We ran DD-PBE0 on r2SCAN+rVV10 geometries on Na/Nb co-doped CaTiO3 perovskite (2 Na replacing Ca and 2 Nb replacing Ti per 8 f.u.) (one quasi-random cell, stress-free, space group P1) (remark: not checked against measurements) and found that its computed band-gap energy is 3.9 eV.

When the bimolecular oxidative-addition reaction between Pt(CH3)2(g) and HF(g) producing PtH(CH3)2F(g) is calculated with ωB97M-V//ωB97X-D3(BJ), the Eckart transmission coefficient for the highest-energy transition state at 100 °C is 1.9, the Eckart transmission coefficient for the highest-energy transition state at 200 °C is 1.5, the Eckart transmission coefficient for the highest-energy transition state at 300 °C is 1.3 and the Eckart transmission coefficient for the highest-energy transition state at 400 °C is 1.2.

When a pair made of aluminum-site germanium and aluminum-site hafnium in wurtzite AlN (charge +1, spin 1/2, about C1 symmetry, nucleus: Al with 4 N at 1.87 to 1.90 Å, 3.15 Å from the atom with the most spin) is calculated with PBEsol on HSE06 geometries (remark: this charge is never the stable one), the quadrupole coupling constant C_Q(²⁷Al) is -2.76 MHz and the N↑ − N↓ in the atom's Voronoi cell is 0.011 electrons.

We ran HSE on zinc-site rhenium in zinc blende ZnSe and found that its nearest-neighbor Re-Se distance (charge state +2) is 2.39 angstrom, its off-centre displacement of the Re atom at charge +2 is 0.05 angstrom, its nearest-neighbor Re-Se distance (charge state +1) is 2.41 angstrom, its off-centre displacement of the Re atom at charge +1 is 0.04 angstrom, its nearest-neighbor Re-Se distance (charge state 0) is 2.55 angstrom and its off-centre displacement of the Re atom at charge 0 is 0.02 angstrom.

We ran optB86b-vdW on r2SCAN geometries on a beryllium interstitial in HfN (Fm-3m, no. 225) (remark: not checked against measurements; it pushes an atom of N off its site) and found that its solution energy of Be relative to bulk Be is 5.08 eV.

When a Zn atom (bonded to 4 O at 1.93 to 2.00 Å) in a-InZnO (In:Zn = 1:1) (defect-free, quenched sample 6) is calculated with LAK on r2SCAN geometries (remark: such values missed their lab check; a learned potential made the glass), the ⁶⁷Zn NQCC (C_Q) is 21.2 MHz.

When a pair made of a phosphorus-on-indium antisite defect and a hydrogen interstitial in zinc blende InP (F-43m, no. 216) (charge +1, C3v symmetry, local vibrational mode: the 7th highest of 9 found about its light atoms, mostly of atoms other than the defect's H and P, in a phonon gap) is calculated with r²SCAN (remark: its lab check passed, but had no case like this; further local modes may be missing), the ω_harm is 260 cm⁻¹.

We ran r2SCAN ΔSCF on an In atom (neighbours O at 2.12, 2.14, 2.15 and 2.23 Å; H at 1.80 Å; nearest metal In at 3.24 Å; 1.8 Å from the defect) at an O vacancy holding two H (charge 0; as two H on metals; the missing O was bonded to 2 In and 2 Ga; nearest metals Ga at 2.2 Å, Ga at 2.2 Å, In at 2.3 Å, In at 2.8 Å and In at 3.4 Å) in a-InGaO (In:Ga = 1:1) (remark: not checked against measurements; a learned potential made the glass) and found that its E_B(In 3d) − ⟨E_B(In 3d, defect-free film)⟩ is 0.13 eV.

We ran r²SCAN on molybdenum-site ruthenium in Mo3Al (Pm-3n, no. 223) and found that its Ru Bader charge is -1.41 e, its atomic magnetic moment of ruthenium is 0 Bohr magnetons, its V_rel is -1.8 Å^3, its minimum Ru-Mo distance is 2.49 angstrom and its minimum Ru-Al distance is 2.74 angstrom.

When an O atom (bonded to 1 In, 1 Ga and 2 Zn; 3.58 Å from the defect) at interstitial H (charge -1; as H on metal; nearest metals In at 1.8 Å, Zn at 2.5 Å, Ga at 2.9 Å, In at 3.1 Å and Ga at 3.1 Å) in InGaZnO4 quenched into the amorphous state at 3 K ps⁻¹ is calculated with r²SCAN (remark: not checked against measurements; a learned potential made the glass; usually not the lowest form at this charge; includes a lasting rearrangement of the glass; without the cell's charged background, about 0.2 eV higher per unit of positive charge; with the core hole its sign may differ), the initial-state chemical shift of the O 1s binding energy from its mean in the defect-free film is 0.20 eV and the defect-induced initial-state shift in the O 1s binding energy of the same atom is -0.27 eV.

We ran r²SCAN on Pd at the Σ13 (510) symmetric tilt grain boundary about [001] in fcc Cu (one solute atom per 0.98 nm²) (remark: not checked against measurements) and found that its surface binding energy of the solute relative to a substitutional site in bulk Cu, negative for binding, at the most stable site on either fracture surface is -0.15 eV.

We ran G0W0@ωB97X-D3(BJ)//ωB97X-D3(BJ) on gaseous Cu(hfac) (name: (hexafluoroacetylacetonato)copper) (remark: not checked against measurements) and found that its binding energy of occupied level 1 counted down from the HOMO, degenerate levels counted once is 9.3 eV, its binding energy of occupied level 2 counted down from the HOMO, degenerate levels counted once is 9.7 eV, its binding energy of occupied level 3 counted down from the HOMO, degenerate levels counted once is 10.4 eV, its binding energy of occupied level 4 counted down from the HOMO, degenerate levels counted once is 10.7 eV, its binding energy of occupied level 5 counted down from the HOMO, degenerate levels counted once is 10.9 eV and its binding energy of occupied level 6 counted down from the HOMO, degenerate levels counted once is 12.1 eV.

When an O atom (bonded to 3 In and 1 Ga at 1.86 to 2.39 Å) in amorphous indium gallium zinc oxide with an atomic ratio of In:Ga:Zn = 5:1:3 (defect-free, quenched sample 6) is calculated with r2SCAN with semicore states (remark: such values missed their lab check; a learned potential made the glass), the oxygen-17 quadrupolar coupling C_Q is 4.51 MHz.

We ran GGA-PBEsol on the band of the twist of CH2 bonded to two C (mixed with the bend of CH bonded to two C and Ir; the lower in wavenumber of 2 such; one mode per cell) at the reacting site after the step O-H* + Ir(MeCp)(chd) → O-Ir(chd)* + MeCpH (chd = 1,3-cyclohexadiene) on α-cristobalite SiO2(101) with 4.9 single silanols per nm² (1.6 nm² cell) (remark: not checked against measurements; the product may have lower forms) and found that its IR intensity per cell with the field normal to the surface is 0.2 km/mol.

When the reaction Ir(EtCp)(cod)* + O* → Ir(EtCp)* + cyclo[CH(O)CH2CH2CHCHCH2CH2CH]* on Ir(100) (cod: 1,5-cyclooctadiene) is calculated with r2SCAN+rVV10//rev-vdW-DF2 (remark: this method puts whole depositions too far uphill), the ΔE_rxn (species adsorbed separately) is -3.43 eV.

We ran r²SCAN on H interstitial near the amorphous Y2O3/amorphous SiO2 interface (5.6 Å into the amorphous Y2O3 from interface 2, bonded to 1 O + 1 Y at charge +1, bonded to 4 Y at charge -2) (remark: one site in one model; shallow levels aren't counted; its depth differs with its charge) and found that its stable charge state q at E_F = E_V (amorphous Y2O3) is 1 e and its defect charge state with the Fermi level at the conduction band edge of amorphous Y2O3 is -1 e.

When a V_O–2F complex near the Al2O3/Al0.25Ga0.75N(0001) interface (0.8 Å into the amorphous Al2O3 from interface 1, the Ga face, (0001), of Al0.25Ga0.75N against Al2O3) is calculated with r²SCAN (remark: one site in one model; a nearby site is lower; a lower state of another sort isn't counted; a lower structure may be missing; not checked against measurements), the passivation reaction energy relative to F2 molecules, with the Fermi level at Al0.25Ga0.75N midgap (negative if exothermic) is -8.24 eV and the passivation reaction energy (negative if exothermic) from 2 HF, releasing H2 (Fermi level at mid-gap of Al0.25Ga0.75N) is -2.61 eV.

When an O atom (bonded to 3 In; 3.34 Å from the defect) at an O vacancy holding one H (charge +1; as H on metal; the missing O was bonded to 2 In and 1 Ga; nearest metals Ga at 2.0 Å, In at 2.1 Å, In at 2.2 Å, In at 3.4 Å and In at 3.6 Å) in a-InGaO (In:Ga = 2:1) is calculated with HSE06 on r2SCAN geometries (remark: such values missed their lab check; a learned potential made the glass; includes a lasting rearrangement of the glass), the oxygen-17 quadrupolar coupling C_Q is 4.59 MHz.

When gaseous SiH4 (name: silane) is calculated with binary-encounter-Bethe (BEB) theory on G0W0 levels//ωB97X-D3(BJ) (remark: not checked against measurements), the total cross section for ionization by electron impact at 15 eV is 0.628 Å², the total cross section for ionization by electron impact at 20 eV is 2.03 Å², the total cross section for ionization by electron impact at 30 eV is 3.88 Å², the total cross section for ionization by electron impact at 50 eV is 4.98 Å², the total cross section for ionization by electron impact at 70 eV is 5.01 Å² and the total cross section for ionization by electron impact at 100 eV is 4.64 Å².

We ran RPBE//rev-vdW-DF2 on the reaction H2O* → OH* + H* on Mo(110) precovered with 1.7 C6H6 per nm² (1.75 nm² cell) (remark: not checked against measurements) and found that its ΔE_rxn (species adsorbed separately) is -1.05 eV.

When N on O's site next to interstitial H in theta-Al2O3 (C2/m) (in its lowest form at each charge) is calculated with DD-r2SCAN (remark: not checked against measurements), the P_min (q = 0), lowest principal value of the elastic dipole tensor P_ij (P > 0 for expansion) is 2.7 eV, the second-largest principal component of the elastic dipole tensor for charge state 0 (positive if the defect expands the lattice) is 4.6 eV and the largest principal value of the elastic dipole tensor in charge state 0 (positive for lattice expansion) is 7.4 eV.

We ran r2SCAN ΔSCF on a pair made of germanium-site silicon and germanium-site silicon in quartz-type GeO2 (charge 0, atom: Si with 4 O at 1.62 to 1.63 Å, part of the defect) (remark: such values missed their lab check; the frozen core may make Si's shifts 10 to 20% too large) and found that its Si 2p binding energy minus that of silicon substituting for germanium in charge state 0 is 0.08 eV, its initial-state component of the Si 2p XPS chemical shift, referenced to silicon substituting for germanium in the 0 charge state is 0.03 eV and its core-hole screening contribution to the Si 2p binding-energy shift with respect to substitutional Si_Ge with charge 0 is 0.05 eV.

When Ga-doped Si3Ge (P-4m2, 0.694% of Si sites substituted, 2.5×10²⁰ cm⁻³) (ordered alloy, periodic array of neutral dopants, site beside 2 Si and 2 Ge, at the undoped r2SCAN lattice, site symmetry mm2, no spin-orbit coupling) is calculated with LAK on r2SCAN geometries (remark: not checked against measurements; another form is close in energy, and other methods may prefer it), the undoped-host energy of the Γ–Z conduction valley 0.33 of the way from Γ toward Z, measured from the CBM is 0.156 eV and the Δ(E_valley − E_CBM) on doping for the conduction valley at fraction 0.33 from Γ toward Z is -0.002 eV.

When bismuth-site silver in alpha-Bi2Se3 is calculated with HSE06 + a hydrogenic model with r2SCAN's band mass (remark: spin-orbit coupling matters here, and is left out; less sure for a partly filled d or f shell; this method missed its lab check), the (0/-1) charge transition level above the VBM is 0.00 eV, the (0/-1) charge transition level below the CBM is 0.84 eV, the (-1/-2) charge transition level above the VBM is 0.00 eV and the (-1/-2) charge transition level below the CBM is 0.84 eV.